Simulation summary

According to r²SCAN+rVV10, a C dangling bond (backed by three C, a C on a Si site of the top layer) near the interface of SiO2 on the polar faces of 4H-SiC (model 4) (0.9 Å into the 4H-SiC from interface 1, the Si face, (0001), of 4H-SiC against SiO2, total charge 0, reaction: C• + HCl → C-Cl + H) (remark: one path at one site in one model; not checked against measurements) has a forward energy barrier of 1.33 eV, a reverse barrier of 0.07 eV and a ΔE = E$_{final}$ − E$_{initial}$ of 1.26 eV.